Calculated properties

VB2O4 (space group C2/c, monoclinic) by DFT-r2SCAN → mass per unit volume 4.08 g/cc, E_hull (compound itself excluded from the hull) 18 meV atom⁻¹, cohesive energy 6.56 eV atom⁻¹
TiAlYBaO6 (space group Pc, monoclinic) by DFT-r2SCAN → mass per unit volume 5.61 g/cc, E_hull (compound itself excluded from the hull) 60 meV atom⁻¹, cohesive energy 6.61 eV atom⁻¹
Li2PtIn (space group P4/nmm) by DFT-r2SCAN → mass per unit volume 8.30 g/cc, E_hull (compound itself excluded from the hull) 69 meV atom⁻¹, cohesive energy 3.37 eV atom⁻¹, D(E_F) 0.31 per eV per atom
Nb2ZrSbTe6 (space group I4/mmm, tetragonal) by r²SCAN+rVV10 → mass per unit volume 7.81 g/cc, E_hull (compound itself excluded from the hull) 67 meV atom⁻¹, cohesive energy 4.32 eV atom⁻¹